Li2Mn2GaTe5 in Cc, (11-1) surface by r2SCAN (remark: perhaps lowered by a distortion) => surface energy per unit area 0.32 J m⁻²
Nb2V4InSn in Pmmn, No. 59 by r2SCAN => incompressibility 129 GPa